Within rev-vdW-DF2, solid C6H18Cl2NSbSi2 (SMILES C[Si](C)(C)[N]([Sb]([Cl])[Cl])[Si](C)(C)C) (crystal of discrete molecules, P32, 9 f.u. per primitive cell) (remark: this method missed its lab check on differences between like compounds; this functional's sublimation energies depend on the pseudopotentials) is found to have an electronic energy change on sublimation (no vibrational terms) of 106.7 kJ mol⁻¹, a sublimation enthalpy at 298 K, estimated as the static lattice energy magnitude minus 2RT of 101.7 kJ mol⁻¹, an E(unrelaxed isolated molecule) − E(crystal per molecule) of 111.5 kJ mol⁻¹ and a negative of the intramolecular strain energy in the crystal of -4.8 kJ mol⁻¹.
Within DD-PBE0 on HSE06 geometries, a nickel-for-silicon substitution in zinc-blende SiGe (an ordered alloy, charge +1, spin 1/2, about C3v symmetry, nucleus: Si with 4 Ge at 2.40 to 2.41 Å, 3.91 Å from the atom with the most spin, mean of 3 alike) (remark: sensitive to the k-mesh; rough, as it's sensitive to the k-mesh; the isotropic part lacks core polarization) is found to have a ²⁹Si isotropic hyperfine coupling constant of -6.47 MHz and an anisotropic ²⁹Si hyperfine constant b (A∥ = a + 2b) of -2.12 MHz.